DFT results

With r²SCAN, we obtain for Mg2PtSi2 [No. 127] a Pt 5d electron count per atom (filled states) of 9.1, an EF-referenced center of mass of the occupied Pt 5d partial DOS of -4.80 eV, a Si 3p electron count per atom (filled states) of 3.5 and an EF-referenced center of mass of the occupied Si 3p partial DOS of -4.27 eV.
With r²SCAN+rVV10, we obtain for C15H10ClNO [No. 2] a N 2p electron count per atom (filled states) of 3.3, a mean energy of the filled nitrogen 2p states measured from the valence band edge of -3.30 eV, a Cl 3p electron count per atom (filled states) of 5.1 and a mean energy of the filled chlorine 3p states measured from the valence band edge of -3.23 eV.
With r²SCAN, we obtain for Al2Au4Mg3 [No. 12] an Au 5d electron count per atom (filled states) of 9.7, an EF-referenced center of mass of the occupied Au 5d partial DOS of -5.49 eV, an Al 3p electron count per atom (filled states) of 2.6 and an EF-referenced center of mass of the occupied Al 3p partial DOS of -3.70 eV.
Calculations on RhSbSc [No. 216] with r²SCAN yield a Sb 5p electron count per atom (filled states) of 3.7 and an EF-referenced center of mass of the occupied Sb 5p partial DOS of -3.04 eV.